With PBEsol+U+V, we obtain for strontium copper oxychloride (Sr$_{2}$CuO$_{2}$Cl$_{2}$) in I4/mmm (element: Cu) a mean Hubbard parameter U from linear-response calculations of 9.75 eV, an average metal–ligand intersite Hubbard V from linear response of 0.76 eV and a d-state share of the valence band edge calculated with PBEsol+U+V of 4 %.

With HSE06 hybrid DFT, we obtain for CsLiSnSe$_{2}$ in Pnma a calculated direct band gap of 1.12 eV.